Computed values

orthorhombic ordered Na0.75Li0.25O (space group Amm2, No. 38)
functional: DFT (LDA)
remark: doubtful: it includes the strain energy of another functional's geometry
mixing energy relative to LiO and NaO in the P42/mnm structure: 21.07 meV atom⁻¹